First-principles data

Q: What does r2SCAN shifted to the HSE06 gap give for Ag6V2O5(AsO4)2 in C2/c?
A: The c-axis refractive index at 589 nm is 2.21, the refractive index at 589 nm normal to the bc plane is 2.31 and the real part of the refractive index for E ∥ b at 589 nm is 2.34.

Task: estimate the r2SCAN+rVV10 shifted to the HSE06 gap result for Na2CeNpTe4 in P2/m.
Answer: refractive index n for 589 nm light polarised normal to (001) 2.75, real part of the refractive index for E ∥ b at 589 nm 3.17 and index of refraction for a-polarized light (589 nm) 3.63

Q: What does r2SCAN+U shifted to the HSE06 gap give for monoclinic MnP₄O₁₂ in P2₁, monoclinic?
A: The real part of the refractive index for E ∥ b at 589 nm is 1.71, the RI at 589 nm (vibration direction 26° from a) is 1.73 and the refractive index n for 589 nm light polarised at 38° to the c axis is 1.87.

Task: estimate the r2SCAN shifted to the HSE06 gap result for trigonal La₆Ge₃S₁₄ in P3, trigonal.
Answer: n⊥c (λ = 589 nm) 2.88 and c-axis refractive index at 589 nm 2.86

Q: What does r2SCAN shifted to the HSE06 gap give for monoclinic KBaB₅O₉ in P2₁/c, monoclinic?
A: The real part of the refractive index for E ∥ b at 589 nm is 1.57, the RI at 589 nm (vibration direction 42° from a) is 1.59 and the refractive index n for 589 nm light polarised at 45° to the c axis is 1.60.

Task: estimate the r2SCAN+U shifted to the HSE06 gap result for trigonal MnPtTeO₆ in P-31c, trigonal.
Answer: n⊥c (λ = 589 nm) 2.42 and c-axis refractive index at 589 nm 2.17

Q: What does r2SCAN shifted to the HSE06 gap give for monoclinic calcium europium ruthenium oxide (Ca₂EuRuO₆) in Pc, monoclinic?
A: The real part of the refractive index for E ∥ b at 589 nm is 2.46, the RI at 589 nm (vibration direction 47° from a) is 2.47 and the refractive index n for 589 nm light polarised at 12° to the c axis is 2.62.

Task: estimate the r2SCAN+rVV10 shifted to the HSE06 gap result for p-dichlorobenzene (C₆H₄Cl₂) in P2₁/c, monoclinic.
Answer: RI at 589 nm (vibration direction 9° from a) 1.64, real part of the refractive index for E ∥ b at 589 nm 1.89 and 589 nm index of refraction with vibration direction nearly normal to (001) 2.00

Task: estimate the r2SCAN shifted to the HSE06 gap result for monoclinic BaSbF₇ in P2₁/c, monoclinic.
Answer: refractive index n for 589 nm light polarised at 26° to the c axis 1.49, RI at 589 nm (vibration direction 28° from a) 1.50 and real part of the refractive index for E ∥ b at 589 nm 1.50

Task: estimate the r2SCAN shifted to the HSE06 gap result for monoclinic cesium titanium oxide (Cs₂Ti₅O₁₁) in C2/m, monoclinic.
Answer: RI at 589 nm (vibration direction 43° from a) 1.97, real part of the refractive index for E ∥ b at 589 nm 1.98 and refractive index n for 589 nm light polarised at 14° to the c axis 2.10

Q: What does r2SCAN+U shifted to the HSE06 gap give for monoclinic barium vanadium oxide (Ba₈V₇O₂₂) in C2/m, monoclinic?
A: The RI at 589 nm (vibration direction 21° from a) is 2.14, the refractive index n for 589 nm light polarised at 31° to the c axis is 2.53 and the real part of the refractive index for E ∥ b at 589 nm is 3.29.

Q: What does r2SCAN+rVV10 shifted to the HSE06 gap give for monoclinic sodium gallium protactinium bromide (NaGa₂PaBr₈) in P2/m, monoclinic?
A: The real part of the refractive index for E ∥ b at 589 nm is 2.11, the RI at 589 nm (vibration direction 28° from a) is 2.30 and the refractive index n for 589 nm light polarised at 30° to the c axis is 2.70.

Task: estimate the r2SCAN shifted to the HSE06 gap result for rhombohedral CdSeF₆ in R-3, rhombohedral.
Answer: n⊥c (λ = 589 nm) 1.74 and c-axis refractive index at 589 nm 1.76

Task: estimate the r2SCAN+rVV10 shifted to the HSE06 gap result for tetragonal Cs₄BiSbCl₁₂ in I4₁/amd, tetragonal.
Answer: n⊥c (λ = 589 nm) 1.76 and c-axis refractive index at 589 nm 1.81

Task: estimate the r2SCAN+rVV10 shifted to the HSE06 gap result for Cs2ReOCl5 in I4mm.
Answer: n⊥c (λ = 589 nm) 1.83 and c-axis refractive index at 589 nm 1.89

Q: What does r2SCAN shifted to the HSE06 gap give for monoclinic strontium ruthenium oxide (SrRuO₃) in C2/m, monoclinic?
A: The RI at 589 nm (vibration direction 30° from a) is 2.30, the real part of the refractive index for E ∥ b at 589 nm is 3.70 and the refractive index n for 589 nm light polarised at 41° to the c axis is 4.62.